Calculated properties

Crystal, Space group, Case, Functional, Remark, Result
one V atom on free-standing monolayer 1T-HfSe2 with one Se vacancy in the upper face, -, -, HSE06+rVV10 on r2SCAN+rVV10 geometries, the same calculation in r2SCAN+rVV10 missed its lab check, "binding strength at the deepest site, measured from the isolated atom (positive if bound) 2.95 eV; most favorable site energy, adatom on the perfect sheet as reference -0.25 eV"
nickel monosilicide, "Pnma, No. 62", "germanium–carbon pair, where germanium replaces silicon and carbon is displaced from the center of a vacant nickel site,, MnP prototype, 96-site cell, d_pair = 2.39 Å, d_sites = 2.36 Å, no host atom neighboring both defects, C adjacent to 3 Si + 1 Ni", RPBE on rescaled r2SCAN geometries, not checked against measurements; may include binding to the vacancy beside C, binding energy of the complex (positive if association is favoured) 0.042 eV
Ru, P63/mmc, "Mo-N pair (Mo on Ru's site and interstitial N), 96-site supercell, 2.02 Å apart, sharing 4 host neighbours, N beside 5 Ru", RPBE on rescaled r2SCAN geometries, not checked against measurements, binding energy of the complex (positive if association is favoured) 0.391 eV
metallic rhodium, "Fm-3m, No. 225", "H-N interstitial pair, 108-site supercell, H–N distance 4.66 Å, no shared host neighbors, H coordinated by 6 Rh and N by 6 Rh", PBEsol on rescaled r2SCAN geometries, not checked against measurements, binding energy of the complex (positive if association is favoured) -0.016 eV
one C atom on suspended monolayer hexagonal BN with a hexavacancy of one ring, -, -, r2SCAN+rVV10, barely checked against measurements, "BE at the most stable site (vs. gas-phase atom, positive if bound) 6.29 eV; lowest-energy-site energy relative to adsorption on the pristine layer -5.23 eV"
molybdenum, "Im-3m, No. 229", "substitutional Ti-P pair (both on Mo sites), supercell with 108 lattice sites", PBEsol on rescaled r2SCAN geometries, the same calculation in r2SCAN missed its lab check on indium's pairs in Cu and Ag, maximum binding energy among the configurations examined (attraction positive) 0.019 eV
isolated Sc atom on substrate-free 1T-TiS2 single layer with a cross-layer S vacancy pair on nearest-neighbour top and bottom sites, -, -, rev-vdW-DF2 on r2SCAN+rVV10 geometries, "the same calculation in r2SCAN+rVV10 missed its lab check; the empty opening is metastable; at its deepest site the atom has taken the place of one Ti, which it pushed off", "binding strength at the deepest site, measured from the isolated atom (positive if bound) 5.60 eV; most favorable site energy, adatom on the perfect sheet as reference 0.50 eV"
iridium, "Fm-3m, No. 225", "C_i-F_Ir defect pair (F off-center), 108-site cell, pair separation 1.36 Å, 4 common host neighbours, C with 4 and F with 12 Ir neighbours", PBEsol on rescaled r2SCAN geometries, "not checked against measurements; may include binding to the vacancy beside F; the interaction reaches far, so further shells and periodic images may matter", binding energy of the complex (positive if association is favoured) 1.472 eV
isolated Zr atom on substrate-free 1T-PtS2 single layer with a cross-layer S vacancy pair on nearest-neighbour top and bottom sites, -, -, HSE06+rVV10 on r2SCAN+rVV10 geometries, the same calculation in r2SCAN+rVV10 missed its lab check; the empty opening is metastable; a lower state that displaces an atom of the sheet isn't counted, "binding strength at the deepest site, measured from the isolated atom (positive if bound) 7.79 eV; most favorable site energy, adatom on the perfect sheet as reference -1.93 eV"
one Cr atom adsorbed on 2% biaxially tensile-strained free-standing pristine monolayer 1H-WSe2, -, -, RPBE on r2SCAN+rVV10 geometries, the same calculation in r2SCAN+rVV10 missed its lab check, "binding strength at the deepest site, measured from the isolated atom (positive if bound) 0.44 eV; energy at the penetration transition state, referenced to the free atom 0.73 eV"
one Br atom on free-standing single-layer 1H-WS2 with an opposite-face S divacancy of minimal separation, -, -, RPBE-D3(0) on r2SCAN+rVV10 geometries, barely checked against measurements, "BE at the most stable site (vs. gas-phase atom, positive if bound) 2.25 eV; E(adsorbed) − E(sheet) − ½E(Br2), deepest site -1.14 eV; lowest-energy-site energy relative to adsorption on the pristine layer -1.54 eV"
lone rhenium atom on a free-standing one-layer 1T-SnS2 membrane with one missing S atom in the top face, -, -, rev-vdW-DF2 on r2SCAN+rVV10 geometries, the same calculation in r2SCAN+rVV10 missed its lab check; a lower state that displaces an atom of the sheet isn't counted, "binding strength at the deepest site, measured from the isolated atom (positive if bound) 6.15 eV; most favorable site energy, adatom on the perfect sheet as reference -0.62 eV"
nickel monoaluminide, "Pm-3m, No. 221", "Ru on one Ni site paired with O displaced from the center of a second, vacant Ni site, CsCl-type lattice, 108-site supercell, 4.15 Å apart on sites 4.05 Å apart, with 1 host neighbour(s) in common, O next to 4 Al and 1 Ni", RPBE on rescaled r2SCAN geometries, not checked against measurements; may include binding to the vacancy beside O, binding energy of the complex (positive if association is favoured) 0.106 eV
one Se atom on free-standing monolayer h-BN with a tetravacancy centred on a missing N (the N and its three neighbours) whose 6 edge atoms are O, -, -, HSE06-D3(BJ) on r2SCAN+rVV10 geometries, barely checked against measurements; a site away from the opening is lower, "BE at the most stable site (vs. gas-phase atom, positive if bound) 0.25 eV; lowest-energy-site energy relative to adsorption on the pristine layer 0.23 eV"
single Sc atom on freestanding 1H-MoTe2 monolayer with one Te vacancy in the top Te layer, -, -, r2SCAN+rVV10, this method missed its lab check, "binding strength at the deepest site, measured from the isolated atom (positive if bound) 5.40 eV; energy at the penetration transition state, referenced to the free atom -2.01 eV; ΔE at the most stable site vs. bulk Sc -1.20 eV; ΔETS for passing through the sheet (ref. bulk Sc) 2.18 eV; most favorable site energy, adatom on the perfect sheet as reference -3.55 eV; transition-state energy for passing through the sheet, relative to an adatom on the pristine sheet -0.16 eV"
"Cd adatom on free-standing 1H-MoSe2 monolayer with a MoSe_6 vacancy, one Mo removed with all six nearest Se", -, -, r2SCAN+rVV10, this method missed its lab check; the empty opening is metastable, "binding strength at the deepest site, measured from the isolated atom (positive if bound) 3.57 eV; ΔE at the most stable site vs. bulk Cd -2.24 eV; most favorable site energy, adatom on the perfect sheet as reference -3.32 eV"